With HSE06 on r²SCAN geometries, we obtain for a Ga atom (bonded to 4 O; 2.82 Å from the defect) at interstitial H (charge +1; as a hydroxyl; nearest metals In at 2.8 Å, In at 2.8 Å, Ga at 2.8 Å, In at 2.9 Å and Ga at 2.9 Å) in amorphous InGaZnO4 of low density (4.75 g/cm³) (remark: such values missed their lab check; a learned potential made the glass) a quadrupole coupling C_Q of ⁷¹Ga of 21.4 MHz.